compound  system  method  result
the intermediate in the aqueous cleavage of the Si-C bond of Si(OH)2F-CH2SiH3 (a cluster model of SiC or SiCO) by water (helped by NH3)  3 further explicit waters, etchant at 1 mol/L, associative path; at this point: adduct  B3LYP-D4/C-PCM  Si-C distance (bond to the leaving group) 1.884 Å
product complex of the gas-phase reaction Hf(CH3)2Cp2 + SiH(NH2)3 → HfH(CH3)2Cp + Si(NH2)3(cyclo[CHCHCHCHCH])  singlet; second reactant: a molecular model of a hydride on nitride; surface modeled: silicon nitride  ωB97X-D3(BJ)  Si-C distance (bond that the reaction forms) 1.89 Å; Si-C Mayer bond order (bond that the reaction forms) 0.96